Simulation summary

## FrAmSe4 (space group #125)
r²SCAN+rVV10 results
Fermi-level density of states g(EF) in the presence of SOC: 0.56 per eV per atom

## BaRhIrSi2 (space group #119)
r2SCAN results
Fermi-level density of states g(EF) in the presence of SOC: 0.22 per eV per atom

## Sr4Al3Sn (space group Pmm2)
r2SCAN results
Fermi-level density of states g(EF) in the presence of SOC: 0.59 per eV per atom

## Ti2FePt9 (space group #123)
r2SCAN results
Fermi-level density of states g(EF) in the presence of SOC: 0.40 per eV per atom
SOC-corrected cohesive energy: 5.73 eV/atom

## Ir2ZrGa (space group #139)
r2SCAN results
Fermi-level density of states g(EF) in the presence of SOC: 0.25 per eV per atom

## Au4Ga (space group #65)
r2SCAN results
Fermi-level density of states g(EF) in the presence of SOC: 0.32 per eV per atom

## MgHf4Se8 (space group #12)
r2SCAN results
Fermi-level density of states g(EF) in the presence of SOC: 0.33 per eV per atom

## Ba2Sr3Al5Sn (space group #187)
r2SCAN results
Fermi-level density of states g(EF) in the presence of SOC: 0.24 per eV per atom

## Te2Se (space group #63)
r²SCAN+rVV10 results
Fermi-level density of states g(EF) in the presence of SOC: 0.60 per eV per atom

## CaPa2F11 (space group #72)
r2SCAN results
Fermi-level density of states g(EF) in the presence of SOC: 0.58 per eV per atom

## Pt2ScO6 (space group #162)
r2SCAN results
Fermi-level density of states g(EF) in the presence of SOC: 0.63 per eV per atom
SOC-corrected cohesive energy: 4.94 eV/atom

## BaPd2InSn (space group P4/nmm)
r2SCAN results
Fermi-level density of states g(EF) in the presence of SOC: 0.64 per eV per atom

## Cu3Te8 (space group #148)
r²SCAN+rVV10 results
Fermi-level density of states g(EF) in the presence of SOC: 0.65 per eV per atom

## La2PdAu (space group #26)
r2SCAN results
Fermi-level density of states g(EF) in the presence of SOC: 0.84 per eV per atom

## SrMgAgAu (space group #160)
r2SCAN results
Fermi-level density of states g(EF) in the presence of SOC: 0.43 per eV per atom

## Mg6PdPt2 (space group #164)
r2SCAN results
Fermi-level density of states g(EF) in the presence of SOC: 0.35 per eV per atom

## FePd6Au5 (space group Cmmm)
r2SCAN results
Fermi-level density of states g(EF) in the presence of SOC: 0.42 per eV per atom

## MoPdPt (space group #59)
r2SCAN results
Fermi-level density of states g(EF) in the presence of SOC: 0.66 per eV per atom

## YZrPt2 (space group #38)
r2SCAN results
Fermi-level density of states g(EF) in the presence of SOC: 0.60 per eV per atom
SOC-corrected cohesive energy: 6.20 eV/atom

## Hf3Zr3RhBi2 (space group #189)
r2SCAN results
Fermi-level density of states g(EF) in the presence of SOC: 0.61 per eV per atom

## SrLaIr (space group #11)
r2SCAN results
Fermi-level density of states g(EF) in the presence of SOC: 0.40 per eV per atom

## ScIrGa2 (space group #63)
r2SCAN results
Fermi-level density of states g(EF) in the presence of SOC: 0.54 per eV per atom

## La2Cu3Au2 (space group #12)
r2SCAN results
Fermi-level density of states g(EF) in the presence of SOC: 0.54 per eV per atom

## Sr2Au2Sn (space group #15)
r2SCAN results
Fermi-level density of states g(EF) in the presence of SOC: 0.24 per eV per atom